At the DFT (r2SCAN) level, C15 LaRu$_2$(100) surface in No. 227 (La termination above 2 Ru) shows an electron work function of 2.37 eV.
According to DFT (r2SCAN), the (100) surface of Cr3IrN in Pm-3m (ending in Cr2N over CrIr) has an electron work function of 4.18 eV.
In the lab, the (111) surface of B6La (Pm-3m) shows a work function of 2.9 eV (single crystal, (111) face, thermionic and retarding methods). According to DFT (r2SCAN), B$_6$La(111) surface in No. 221 (3 B termination above La) has an electron work function of 3.81 eV.
According to DFT (r2SCAN), CdPt$_3$(010) surface in No. 65 (PtCd termination above 2 Pt) has an electron work function of 4.77 eV.
According to DFT (r2SCAN), InNb$_4$Ti(001) surface in No. 65 (TiNb$_2$ termination above Nb$_2$In) has an electron work function of 3.61 eV.
According to DFT (r2SCAN), the (10-10) surface of ε-NiIn in P6/mmm (ending in In over 2 Ni) has an electron work function of 4.18 eV.
According to DFT (r2SCAN), Ge$_4$Sc$_5$(001) surface in No. 62 (a half-occupied layer of Sc termination above 2 Ge) has an electron work function of 3.99 eV.
At the DFT (r2SCAN) level, the (100) surface of Pt3In7 in Im-3m (ending in PtIn2 (out of PtIn4) over Pt4In4) shows an electron work function of 4.09 eV.
According to DFT (r2SCAN), BiO$_4$Pd$_2$(100) surface in No. 2 (O termination above O and 3 Pd) has an electron work function of 5.79 eV.
At the r2SCAN+rVV10 level, Bi$_4$InS$_7$(010) surface in No. 8 (Bi$_4$InS$_7$ termination above Bi$_4$InS$_7$) shows an electron work function of 4.37 eV.
At the DFT (r2SCAN) level, AuCu$_2$Ga(010) surface in No. 59 (a half-occupied layer of Cu termination above AuGa) shows an electron work function of 4.58 eV.
At the DFT (r2SCAN) level, AsPU(001) surface in No. 129 (a half-occupied layer of As termination above U) shows an electron work function of 4.49 eV.
According to DFT (r2SCAN), the (100) surface of Zr5Ni4Al in P4/m (ending in Ni over Zr) has an electron work function of 4.25 eV.
At the DFT (r2SCAN) level, AlGaMn(001) surface in No. 131 (Mn termination above GaAl) shows an electron work function of 3.96 eV.
At the DFT (r2SCAN) level, Co$_2$InNp$_2$(110) surface in No. 127 (a half-occupied layer of In termination above Np) shows an electron work function of 3.59 eV.
At the DFT (r2SCAN) level, O$_8$SrV$_4$(20-1) surface in No. 12 (O termination above O and 2 V) shows an electron work function of 5.23 eV.